Computed values

formula, case, method, remark, result
(0001) face of ruthenium with atomic oxygen adsorbed in one of every four hcp hollows (2×2 periodicity), "methoxo(methyl)bis(methylcyclopentadienyl)hafnium adsorbed, 1.01 nm² supercell", r2SCAN+rVV10, crowded by its periodic images, "supercell dipole moment change due to adsorption, positive when the positive end points to the vacuum 0.93 e Å; ΔΦ_ads -1.68 eV; adsorption-energy ZPE correction 0.00 eV; ΔS_ads (harmonic, 250 °C, 1 bar) -265 J/(mol K)"
"amorphous MoO3 slab with a surface OH density of 4.1 per nm², modeling the native oxide on molybdenum", "reaction O-H* + MoCl5 → O-MoCl4* + HCl at a full inhibitor layer of bis(dimethylamino)dimethylsilane (bound by SiMe2(NMe2)2 + H* → SiC4H12N* + C2H7N; 2.0 per nm²), less one molecule per cell,, A = 1.46 nm², P = 10 Pa", transition-state theory on optB88-vdW//r2SCAN+rVV10, "not checked against measurements; from a constrained structure, not a true saddle; one patch of a glass that a learned potential made; the reference layer relaxed to a lower form; the top may be a constrained point on the way into the layer; with estimated vibrations", "k_B T² d ln k/dT for the reaction from the adsorbed state at 400 °C 0.43 eV; log k (base 10, k in s⁻¹) for the surface reaction from the adsorbed state at 400 °C 10.0; log10(k_−1/s⁻¹) for the reverse step at 400 °C 11.8; log10 of the reaction probability at 400 °C 0.0"
clean tungsten (110) surface, "reaction C9H13O3Si* + H2O → SiPh(OMe)3 + OH* at a full inhibitor layer of trimethoxy(phenyl)silane (bound by SiPh(OMe)3 → SiC9H13O3* + ½ H2; 1.3 per nm²), 1.48 nm² supercell", optB88-vdW//r2SCAN+rVV10, r2SCAN+rVV10 missed its lab check on layers' densities and losses; a higher saddle may lie on the way; crowded by its periodic images; some of the layer's molecules broke further as it was packed, TS energy relative to separated reactants 0.06 eV
clean copper (111) surface, "reaction [C5H7O2]* + HfCp(OMe)3 → OMe* + [C5H7O2]Hf(C5H5)(OMe)2* (HfCp(OMe)3 = (cyclopentadienyl)trimethoxohafnium) at a full inhibitor layer of acetylacetone (enol) (bound by Hacac → C5H7O2* + ½ H2; 2.7 per nm²), 1.48 nm² supercell", optB88-vdW//r2SCAN+rVV10, "not checked against measurements; a product has no bond to the surface, and might desorb", "reaction energy to the adsorbed products, relative to the separated reactants -1.07 eV"
"Cu2O(100) with 5.6 bridging OH per nm² (a model of copper's native oxide), carrying the product of O-H* + Ru(acac)2(CO)2 → O-Ru(acac)(CO)2* + Hacac", "reaction Ru(acac)(CO)2* + H2 → RuH(CO)2* + Hacac, A = 1.43 nm², P = 10 Pa", transition-state theory on HSE06-D3(BJ)//r2SCAN+rVV10, not checked against measurements; the precursor's own reaction is doubtful; the reference surface relaxed to a lower form; the surface rearranged as it relaxed, activation energy from the local Arrhenius slope for gaseous product desorption at 250 °C 1.60 eV; log10 of the desorption rate constant of the gaseous product in s⁻¹ at 250 °C 4.3
clean TiN(100), "bis(acetylacetonato)dicarbonylruthenium adsorbed, 1.78 nm² supercell", r2SCAN+rVV10, the adsorbed molecule has a nearly broken bond, "supercell dipole moment change due to adsorption, positive when the positive end points to the vacuum -0.28 e Å; ΔΦ_ads 0.26 eV; adsorption-energy ZPE correction -0.10 eV; ΔS_ads (harmonic, 250 °C, 1 bar) -229 J/(mol K)"
clean molybdenum (110) surface, "H2 adsorbed on a full inhibitor layer of trimethoxy(propyl)silane (bound by Si(nPr)(OMe)3 → SiC5H13O2* + CH2O* + ½ H2; 2.0 per nm²), 1.54 nm² supercell", rev-vdW-DF2//r2SCAN+rVV10, r2SCAN+rVV10 missed its lab check on layers' densities and losses, "adsorption energy for molecular (undissociated) adsorption, negative if favourable -0.05 eV"
non-crystalline Al2O3 with 7.2 surface OH groups per square nanometer, "tris(acetylacetonato)ruthenium adsorbed, 2.22 nm² supercell", HSE06-D3(BJ)//r2SCAN+rVV10, "not checked against measurements; a lower, reacted state exists; one patch of a glass that a learned potential made; the slab has a lower form", "adsorption energy for molecular (undissociated) adsorption, negative if favourable -1.72 eV"